Calculated properties

Within r2SCAN+rVV10 on r2SCAN geometries, cleavage through a sheet of Sc on Rh sites in the (111) plane of Rh [Fm-3m] (4.0 Sc per nm² or 1 per 4 primitive cells of the plane, neutral cell, cut between atomic planes 2.19 Å apart) (remark: the same calculation in r2SCAN missed its lab check; r2SCAN probably overstates the clean faces' magnetism) is found to have a change in the relaxed work of separation per Sc atom (its segregation energy from the crystal to the new surface, negative if it embrittles) of -0.32 eV and a relative change in the relaxed work of separation (from the pure crystal's) of -3.9 %.